First-principles data

With HSE06 at r2SCAN's lattice, we obtain for the S-S pair (S(C)–S(C)) in cubic C (space group Fd3̄m) (charge +2, C3v symmetry, atom: the defect's S with the shorter distance to its nearest C, with 3 C and 1 S as neighbours) an Einstein frequency along the stiffest axis (all other atoms fixed) of 749 cm^-1.
Calculations on B on Si's site next to B on Si's site in 4H-SiC (space group P63mc) (4H polytype, charge -1, C1 symmetry, atom: the defect's B with the longer distance to its nearest C, with 4 C as neighbours) with r2SCAN yield an Einstein frequency along the stiffest axis (all other atoms fixed) of 688 cm^-1, an Einstein wavenumber along the intermediate principal axis (all other atoms fixed) of 620 cm^-1 and an Einstein wavenumber along the softest principal axis (all other atoms fixed) of 538 cm^-1.
With r2SCAN, we obtain for the Y-B pair (Y(Al)–B(Al)) in wurtzite AlN (charge 0, Cs symmetry, atom: the defect's B, with 3 N as neighbours) an Einstein frequency along the stiffest axis (all other atoms fixed) of 900 cm^-1, an Einstein wavenumber along the intermediate principal axis (all other atoms fixed) of 789 cm^-1 and an Einstein wavenumber along the softest principal axis (all other atoms fixed) of 564 cm^-1.